Simulation summary

Compound & Case & Functional & Remark & Lower bound on log10 of the ratio of uptake rates, Ru(0001) to InGaZnO$_{4}$, at 150 °C & Lower bound on log10 of the ratio of uptake rates, Ru(0001) to InGaZnO$_{4}$, at 250 °C & Lower bound on log10 of the ratio of uptake rates, Ru(0001) to InGaZnO$_{4}$, at 350 °C & log10(uptake rate on Ru(0001) / uptake rate on InGaZnO$_{4}$) at 150 °C, upper limit & log10(uptake rate on Ru(0001) / uptake rate on InGaZnO$_{4}$) at 250 °C, upper limit & log10(uptake rate on Ru(0001) / uptake rate on InGaZnO$_{4}$) at 350 °C, upper limit \\
\hline
pristine Ru(0001) compared to a-InGaZnO$_{4}$ with a surface OH density of 6.9 per nm² & initial uptake of tricarbonyl(2,3-dimethylbutadiene)ruthenium with no inhibitor, precursor pressure at the surface 10 Pa & transition-state theory on r2SCAN+rVV10 (no better than guessing on published processes) & this method missed its lab check on sticking probabilities; first steps on ideal surfaces, not a film's selectivity; one patch of a glass that a learned potential made; the limits are for a further step that takes 1 s or no time; the slab has a lower form; this approach missed its lab check on selectivity; uptake on Ru(0001) may be too high & 7.6 & 7.4 & 7.2 & 12.4 & 11.6 & 10.6 \\